Computed values

Formula	Symmetry	Case	Theory	Remark	Result
MgO	Fm-3m	defect pair of a Ti-on-Mg substitution and a F-on-O substitution, charge +1, spin 1, about C4v symmetry	HSE06	-	total fluorine spin population 0.05 electrons; total magnesium spin population 0.05 electrons; total oxygen spin population 0.21 electrons; total titanium spin population 1.68 electrons
monoclinic ZrO2	P2_1/c	defect pair of a N-on-O substitution and a F-on-O substitution, q = -1, S = 1/2, 4-fold and 3-fold coordinated O sites with mean Zr–O distances of 2.21 and 2.09 Å, approximate C1 symmetry	r2SCAN on HSE06 geometries	-	total fluorine spin population 0.01 electrons; total nitrogen spin population 0.00 electrons; total oxygen spin population 0.29 electrons; total zirconium spin population 0.69 electrons
zircon (ZrSiO4)	-	defect pair of a vacant O site and a F-on-O substitution, q = 0, S = 1/2, approximate Cs symmetry	HSE06	this charge is never the stable one	total fluorine spin population 0.06 electrons; total oxygen spin population 0.22 electrons; total silicon spin population 0.37 electrons; total zirconium spin population 0.35 electrons
hexagonal La2O3	P-3m1	F on O's site next to Zr on La's site, charge +1, spin 1/2, on the O site with 6 La at a mean 2.73 Å, about C1 symmetry	DD-PBE0 on HSE06 geometries	-	total fluorine spin population 0.00 electrons; total lanthanum spin population 0.26 electrons; total oxygen spin population 0.42 electrons; total zirconium spin population 0.31 electrons
HfZrO4	Pc	F on O's site next to Ti on Hf's site, polar orthorhombic phase, Hf and Zr in alternate (001) planes, charge 0, spin 1/2, on the O site with 2 Hf and 1 Zr at a mean 2.11 Å, about C1 symmetry	HSE06	-	total fluorine spin population 0.01 electrons; total hafnium spin population 0.00 electrons; total oxygen spin population 0.06 electrons; total titanium spin population 0.91 electrons; total zirconium spin population 0.01 electrons
monoclinic HfO2	-	defect pair of a Si-on-Hf substitution and a F-on-O substitution, defect charge 0, S = 1/2, O position (3 × Hf, d_avg = 2.08 Å), ~C1 point symmetry	PBEsol on HSE06 geometries	-	total fluorine spin population 0.05 electrons; total hafnium spin population 0.07 electrons; total oxygen spin population 0.34 electrons; total silicon spin population 0.55 electrons
rutile SnO2	-	defect pair of a N-on-O substitution and a F-on-O substitution, q = +1, S = 1/2, approximately C_2v symmetry	PBEsol on HSE06 geometries	-	total fluorine spin population 0.00 electrons; total nitrogen spin population 0.85 electrons; total oxygen spin population 0.17 electrons; total tin spin population -0.02 electrons
wurtzite GaN	P6_3mc	defect pair of the F interstitial and a Mn-on-Ga substitution, +1 charge state, spin-1, near-Cs symmetry	DD-PBE0 on HSE06 geometries	may be spin-contaminated	total fluorine spin population 0.00 electrons; total gallium spin population 0.08 electrons; total manganese spin population 2.53 electrons; total nitrogen spin population -0.61 electrons